{"formula": "Hf2Ti3N5", "sg": "C2/m, monoclinic", "case": "(001) in-plane biaxial strain of -0.8%", "xc": "GGA-PBEsol", "d_max from Ti to its first coordination shell [Å]": 2.182, "strain perpendicular to the (001) plane [%]": 0.484}
{"formula": "Zr3NbTi4Si8", "sg": "Pmm2, orthorhombic", "case": "(010) in-plane biaxial strain of +2.4%", "xc": "GGA-PBE", "d_max from Ti to its first coordination shell [Å]": 3.121, "strain perpendicular to the (010) plane [%]": -2.599}
{"formula": "TiO2(B)", "sg": "C2/m, monoclinic", "case": "(001) in-plane biaxial strain of -3%", "xc": "DFT-LDA", "d_max from Ti to its first coordination shell [Å]": 2.118, "strain perpendicular to the (001) plane [%]": 2.760}
{"formula": "ZrTi3Si8", "sg": "Amm2, orthorhombic", "xc": "r2SCAN meta-GGA", "d_max from Ti to its first coordination shell [Å]": 2.961}
{"formula": "gamma-TiCu", "sg": "P4/nmm, tetragonal", "case": "+2.25% biaxial strain parallel to (001), zero out-of-plane strain", "xc": "GGA-PBEsol", "remark": "doubtful", "d_max from Ti to its first coordination shell [Å]": 3.151}
{"formula": "TiMo2", "sg": "Fmmm, orthorhombic", "case": "(010) in-plane biaxial strain of +1%", "xc": "GGA-PBEsol", "d_max from Ti to its first coordination shell [Å]": 2.734, "strain perpendicular to the (010) plane [%]": -1.016}
{"formula": "HfW2TiSi4", "sg": "Pm", "case": "+1% biaxial strain in the (001) plane", "xc": "GGA-PBEsol", "d_max from Ti to its first coordination shell [Å]": 2.710, "strain perpendicular to the (001) plane [%]": -0.900}